Calculated properties

Within GGA-PBE, a neutral magnesium vacancy (V_Mg) (site 2 of 2) in ordered MgSn0.5Si0.5N2 [I-4] (32-atom supercell, referenced to the pure elements) is found to have a ΔEf of 6.23 eV.
ordered Mg0.5Cd0.25Zn0.25O(010) surface [Amm2] (12.0 Å thick film) was studied in MACE-MPA-0 (machine-learned potential), where its E_surf equals 0.88 J/m^2.
Within GGA-PBEsol, IrPt(010) surface [Pmmn] (5.8 Å thick film) is found to have an electronic DOS in a window of about ±0.2 eV centered on the Fermi energy of 1.526 states/eV per atom.
Within GGA-PBE, ordered CdS0.5Te0.5(11-20) surface [R3m] (6.7 Å thick film) is found to have a computed Eg^dir of 1.494 eV.
The (010) surface of marcasite-type FeP2 [Pnnm] (11.2 Å film) was studied in GGA-PBEsol (remark: doubtful), where its ionization energy equals 5.26 eV.
Within PW91, Li2PdIn(110) surface [F-43m] (6.7 Å thick film) is found to have a work function Φ of 3.76 eV.
tetragonal rutile SnO2(001) surface (6.4 Å thick film) was studied in revPBE+D3(BJ), where its CBM depth below vacuum equals 6.40 eV. Experiment gives SnO2 (P42/mnm) an electron affinity of 4.9 eV.
A sheet of Zr3TiSe8 [Pmm2] (1 layer) was studied in PET-OMat-S+D3(BJ) (machine-learned potential), where its energy of cleavage equals 0.39 J/m^2.